Computed values

We ran optB88-vdW//r2SCAN+rVV10 on the reaction HfCp2Cl2 → C10H9Cl2Hf* + H* (by C-H scission; HfCp2Cl2 = dichlorobis(cyclopentadienyl)hafnium) at a full inhibitor layer of aniline (bound by aniline → C6H6N* + ½ H2; 1.9 per nm²) on bare Ru(0001) (1.57 nm² cell) (remark: not checked against measurements) and found that its transition-state energy (relative to the separated reactants) is -0.41 eV, its activation barrier (from the adsorbed state) is 0.64 eV, its shift of the transition-state energy by the inhibitor (inhibited less uninhibited surface, each at its best site) is 0.97 eV and its reaction energy (from the separated reactants to the adsorbed products) is -0.83 eV.

When Ta₄AlC₃ [P6₃/mmc, no. 194] (r2SCAN structure) is calculated with PBEsol + Boltzmann transport with a constant relaxation time (remark: the same calculation in r2SCAN missed its lab check on Hall coefficients for a constant mean free path), the ordinary weak-field Hall coefficient at 295 K (negative if electron-like) (field along a) is -8.78 ×10⁻¹⁰ m³/C, the ordinary weak-field Hall coefficient at 295 K (negative if electron-like) (field along c) is -1.70 ×10⁻¹⁰ m³/C and the ordinary weak-field Hall coefficient at 295 K (negative if electron-like) (averaged over directions) is -6.42 ×10⁻¹⁰ m³/C.

We ran optB88-vdW//r2SCAN+rVV10 on the reaction O-[C2H6ClSi]* + HfCl4 → O-HfCl3* + [C2H6ClSi]Cl at a full inhibitor layer of dichlorodimethylsilane (bound by SiMe2Cl2 + H* → SiC2H6Cl* + HCl; 2.8 per nm²) on amorphous SiO₂ surface bearing 4.1 OH groups per nm² (1.45 nm² cell) (remark: not checked against measurements; one patch of a glass that a learned potential made; the slab has a lower form) and found that its transition-state energy (relative to the separated reactants) is 1.28 eV, its activation barrier (from the adsorbed state) is 1.88 eV, its reaction energy (from the separated reactants to the adsorbed products) is -0.02 eV and its reaction energy (from the separated reactants to the separated products) is 0.39 eV.

When In_Si-V_Si in silicon-I (net spin 2 μB at charge -1 and 1 μB at charge -2) is calculated with r²SCAN (remark: it has rearranged away from the named sites; the spin is unsure; one charge would lose its carrier to a band; this method missed its lab check), the transition level above valence band (-1/-2) is 0.89 eV and the transition level below conduction band (-1/-2) is -0.12 eV.